crystal	space group	case	theory	remark	result
MgP₄Rh₆	No. 187	r2SCAN structure	LAK + Boltzmann transport with a constant relaxation time	the same calculation in r2SCAN missed its lab check on Hall coefficients for a constant mean free path; the mean Hall coefficient's sign depends on the scattering that is assumed	initial slope dρ_H/dB of the ordinary Hall resistivity for B ∥ a at 295 K (negative if electron-like) -4.43 ×10⁻¹⁰ m³/C; ordinary part of the weak-field Hall coefficient at 295 K for H//c (RH < 0 if electron-like) 0.223 ×10⁻¹⁰ m³/C; direction-averaged ordinary low-field Hall coefficient RH at 295 K (negative for electrons) -2.88 ×10⁻¹⁰ m³/C
In₇K₂Sr	No. 63	r2SCAN structure, axes a < b < c	LAK + Boltzmann transport with a constant mean free path	the same calculation in r2SCAN missed its lab check	initial slope dρ_H/dB of the ordinary Hall resistivity for B ∥ a at 295 K (negative if electron-like) -6.98 ×10⁻¹⁰ m³/C; ordinary Hall coefficient for B ∥ b and ωcτ ≪ 1 at 295 K (RH < 0 for electrons) 12.8 ×10⁻¹⁰ m³/C; ordinary part of the weak-field Hall coefficient at 295 K for H//c (RH < 0 if electron-like) 13.0 ×10⁻¹⁰ m³/C; direction-averaged ordinary low-field Hall coefficient RH at 295 K (negative for electrons) 6.27 ×10⁻¹⁰ m³/C
Ge₂N₂Sr₃	No. 11	r2SCAN structure, axes b < a < c	LAK + Boltzmann transport with a constant relaxation time	the same calculation in r2SCAN missed its lab check on Hall coefficients for a constant mean free path; so anisotropic that a polycrystal's value can lie far from the mean; numerically unsure, as it hardly conducts in one direction	direction-averaged ordinary low-field Hall coefficient RH at 295 K (negative for electrons) 3.99 ×10⁻¹⁰ m³/C
trigonal BaSi2	P-3m1	r2SCAN structure	r2SCAN + Boltzmann transport with a constant mean free path	this method missed its lab check; the bands' parts of the mean Hall coefficient nearly cancel, so unequal scattering could change even its sign	initial slope dρ_H/dB of the ordinary Hall resistivity for B ∥ a at 295 K (negative if electron-like) -0.153 ×10⁻¹⁰ m³/C; ordinary part of the weak-field Hall coefficient at 295 K for H//c (RH < 0 if electron-like) -3.25 ×10⁻¹⁰ m³/C; direction-averaged ordinary low-field Hall coefficient RH at 295 K (negative for electrons) -1.19 ×10⁻¹⁰ m³/C